First-principles data

Crystal & Case & Functional & Remark & Result \\
\hline
amorphous HfO$_2$ film surface with an areal OH density of 6.7/nm² & H2O adsorbed on a full inhibitor layer of butyltrihydroxysilane (bound by Si(nBu)(OH)3 + OH* → SiC4H11O3* + H2O; 4.2 per nm²), 1.19 nm² periodic slab model & transition-state theory on HSE06-D3(BJ)//r2SCAN+rVV10 & r2SCAN+rVV10 missed its lab check on layers' densities and losses; one patch of a glass that a learned potential made; the reference surface relaxed to a lower form & k$_B$ T² d ln k$_{des}$/dT for molecular desorption at 250 °C 0.64 eV; log10 of the molecular desorption rate constant in s⁻¹ at 150 °C 8.7; log10 of the molecular desorption rate constant in s⁻¹ at 250 °C 10.2; log10 of the molecular desorption rate constant in s⁻¹ at 350 °C 11.2; log10 of the molecular desorption rate constant in s⁻¹ at 450 °C 11.9 \\
Ru(0001) with a (2×2) overlayer of 0.25 ML O in hcp hollow sites & reaction MoCl5 → MoCl4* + Cl* at a full inhibitor layer of (dimethylamino)trimethylsilane (bound by SiMe3(NMe2) → SiC3H9* + C2H6N*; 1.1 per nm²), 1.76 nm² periodic slab model & r2SCAN+rVV10 & the inhibitors move aside, over an unknown barrier & atoms-in-molecules (AIM) charge of the reacting Ru atom at the transition state 0.26 e; atoms-in-molecules (AIM) charge of the reacting O atom at the transition state -1.02 e; atoms-in-molecules (AIM) charge of the reacting Mo atom at the transition state 1.71 e; atoms-in-molecules (AIM) charge of the reacting Cl atom at the transition state -0.53 e \\
bare W(110) & reaction SiH(NMe2)3 → Si(NMe2)3* + H* (SiH(NMe2)3 = tris(dimethylamino)silane) at a full inhibitor layer of butanethiol (bound by BuSH → C4H9S* + ½ H2; 6.1 per nm²), less one molecule per cell,, 1.48 nm² cell & optB88-vdW//r2SCAN+rVV10 & not checked against measurements; from a constrained structure, not a true saddle; the inhibitors move aside, over an unknown barrier; the reference layer relaxed to a lower form & transition-state energy relative to the separated reactants 3.63 eV; activation energy E$_a$ referenced to the adsorbed state 4.39 eV \\
SiOCH model surface of methylated a-SiO$_2$ (2.8 Si-CH$_3$/nm², 1.4 OH/nm²) & reaction O-H* + Si(nBu)(OH)3 → O-Si(nBu)(OH)2* + H2O (Si(nBu)(OH)3 = butyltrihydroxysilane), supercell area 1.45 nm², p$_{gas}$ = 10 Pa & transition-state theory on HSE06-D3(BJ)//r2SCAN+rVV10 & r2SCAN+rVV10 missed its lab check on sticking probabilities; one patch of a glass that a learned potential made; the slab may have a lower form & log10 of the first-order rate constant for reaction of the adsorbed species, in s⁻¹, at 250 °C -2.4 \\
bare TiN(100) & MoO2Cl2 adsorbed on a full inhibitor layer of p-toluidine (bound by toluidine → C7H8N* + ½ H2; 5.6 per nm²), 1.78 nm² cell, gas at 10 Pa & transition-state theory on rev-vdW-DF2//r2SCAN+rVV10 & not checked against measurements; with estimated vibrations & log₁₀ of the equilibrium fractional surface coverage of the undissociated molecule at 400 °C, reactions excluded -10.2 \\
bare cubic TaN(100), distorted & butanal adsorbed, 1.54 nm² cell & r2SCAN+rVV10 & a bond of the adsorbed molecule is much longer than in the gas; its electronic state is in doubt; the ideal slab's distortion is peculiar to this cell & shortest distance from the molecule's O to the surface's Ta 1.91 angstrom; shortest distance from the molecule's C to the surface's Ta 2.27 angstrom; largest C-O bond stretch on adsorption 21 %; Q$_{Bader}$(adsorbate) -1.06 e \\
β-Si3N4(0001) with 6.0 Cl and 6.0 NH per nm² & reaction Cl* + Hf(NEtMe)4 → NEtMe* + HfCl(NEtMe)3 (Hf(NEtMe)4 = tetrakis(ethylmethylamido)hafnium), 1.50 nm² cell, gas at 10 Pa & transition-state theory on rev-vdW-DF2//r2SCAN+rVV10 & this method missed its lab check on sticking probabilities & log10(net TOF / s⁻¹) at 150 °C, without competing reactions -30.0; log10(net TOF / s⁻¹) at 250 °C, without competing reactions -25.5; log10(net TOF / s⁻¹) at 350 °C, without competing reactions -22.4; log10(net TOF / s⁻¹) at 450 °C, without competing reactions -20.2 \\
amorphous Al2O3 with 7.2 OH per nm² & reaction MoCl5 → MoCl4* + Cl* at a full inhibitor layer of FC6H4NH2 (bound by FC6H4NH2 + OH* → C6H5NF* + H2O; 3.6 per nm²), less one molecule per cell,, 1.11 nm² cell & HSE06-D3(BJ)//r2SCAN+rVV10 & not checked against measurements; an unconfirmed saddle; one patch of a glass that a learned potential made; the slab has a lower form & transition-state energy relative to the separated reactants -0.99 eV; activation energy E$_a$ referenced to the adsorbed state 0.73 eV; ΔE‡ shift of the TS level by the inhibitor (inhibited − uninhibited, best site on each) 0.97 eV \\
amorphous MoO$_3$ with 4.1 OH/nm² (model of the native oxide on Mo) & reaction C2H3O2* + H2 → AcOH + H* at a full inhibitor layer of acetic acid (bound by AcOH + OH* → C2H3O2* + H2O; 4.1 per nm²), supercell area 1.46 nm², p$_{gas}$ = 10 Pa & transition-state theory on rev-vdW-DF2//r2SCAN+rVV10 & r2SCAN+rVV10 missed its lab check on layers' densities and losses; an upper limit; from a constrained structure, not a true saddle; one patch of a glass that a learned potential made; the loss may only thin the layer; the reference surface relaxed to a lower form; with estimated vibrations & log10(net TOF / s⁻¹) at 150 °C, without competing reactions -13.7; log10(net TOF / s⁻¹) at 250 °C, without competing reactions -10.3; log10(net TOF / s⁻¹) at 350 °C, without competing reactions -8.0; log10(net TOF / s⁻¹) at 450 °C, without competing reactions -6.3 \\
bare molybdenum(110) & reaction MoF6 → MoF4* + F* + F* at a full inhibitor layer of butanethiol (bound by BuSH → C4H9S* + ½ H2; 5.9 per nm²), less one molecule per cell,, 1.54 nm² periodic slab model & optB88-vdW//r2SCAN+rVV10 & not checked against measurements; the inhibitors move aside, over an unknown barrier & ΔE$_{rxn}$ (separated reactants → adsorbed products) -3.31 eV \\
bare copper(111) & reaction Ir(MeCp)(chd) → C12H14Ir* + H* (by C-H scission; Ir(MeCp)(chd) = (1,3-cyclohexadiene)(methylcyclopentadienyl)iridium) at a full inhibitor layer of aniline (bound by aniline → C6H6N* + ½ H2; 5.4 per nm²), less one molecule per cell,, supercell area 1.48 nm², p$_{gas}$ = 10 Pa & transition-state theory on optB88-vdW//r2SCAN+rVV10 & not checked against measurements; assumes that the H is carried off; with estimated vibrations & log10(net TOF / s⁻¹) at 150 °C, without competing reactions -24.7; log10(net TOF / s⁻¹) at 250 °C, without competing reactions -20.2; log10(net TOF / s⁻¹) at 350 °C, without competing reactions -17.1 \\
hydroxylated wz-ZnO(0001) slab with a bridging OH surface density of 5.6 nm⁻² & tetrakis(dimethylamido)hafnium adsorbed on a full inhibitor layer of (dimethylamino)trimethylsilane (bound by SiMe3(NMe2) + H* → SiC3H9* + C2H7N; 2.8 per nm²), 1.44 nm² periodic slab model & optB88-vdW//r2SCAN+rVV10 & not checked against measurements; the polar slab has an unscreened field & energy of molecular adsorption, with negative values meaning bound -0.76 eV \\
bare Co(0001) & bis(cyclopentadienyl)ruthenium adsorbed, 0.84 nm² cell & optB88-vdW//r2SCAN+rVV10 & not checked against measurements; crowded by its periodic images; the adsorbed molecule has a nearly broken bond & energy of molecular adsorption, with negative values meaning bound -1.24 eV \\
hydroxylated monoclinic ZrO2(-111), with 4.5 bridging OH per nm², carrying the product of O-H* + RuCpEt(CO)2 → O-RuEt(CO)2* + CpH & reaction RuEt(CO)2* + H2 → RuH(CO)2* + C2H6, 1.33 nm² cell & r2SCAN+rVV10 & not checked against measurements; the reference surface relaxed to a lower form & ΔE$_{rxn}$ (separated reactants → adsorbed products) -0.76 eV; overall reaction energy, separated reactants to separated products -0.39 eV; reaction energy between isolated reactants and isolated products, surface annealed -0.71 eV; reaction energy for desorption of the gaseous product 0.37 eV \\
amorphous WO3 with 4.1 OH per nm² (a model of tungsten's native oxide) & reaction O-H* + MoCl5 → O-MoCl4* + HCl at a full inhibitor layer of 3-hexyne (bound by hexyne + H* → C6H11*; 2.7 per nm²), less one molecule per cell,, 1.46 nm² cell, gas at 10 Pa & transition-state theory on HSE06-D3(BJ)//r2SCAN+rVV10 & not checked against measurements; from a constrained structure, not a true saddle; one patch of a glass that a learned potential made; the products lie above the transition state; with estimated vibrations & log10(net TOF / s⁻¹) at 250 °C, without competing reactions -1.1; log10(net TOF / s⁻¹) at 400 °C, without competing reactions -0.9; log10(net TOF / s⁻¹) at 550 °C, without competing reactions -0.8 \\
amorphous InGaZnO4 with 6.9 OH per nm² & reaction O-H* + Ru(tmm)(CO)3 → O-Ru(CO)3(tmm·H)* (Ru(tmm)(CO)3 = tricarbonyl(trimethylenemethane)ruthenium) at a full inhibitor layer of aniline (bound by aniline + OH* → C6H6N* + H2O; 4.3 per nm²), less one molecule per cell,, 1.16 nm² cell, gas at 10 Pa & transition-state theory on rev-vdW-DF2//r2SCAN+rVV10 & not checked against measurements; one patch of a glass that a learned potential made; the slab has a lower form; with estimated vibrations & activation energy of the reaction from the adsorbed state, from the local Arrhenius slope at 250 °C 2.04 eV; log10 of the first-order rate constant for reaction of the adsorbed species, in s⁻¹, at 250 °C -6.7; base-10 logarithm of the per-site forward rate in s⁻¹ at 250 °C, assuming no reverse reaction -15.7 \\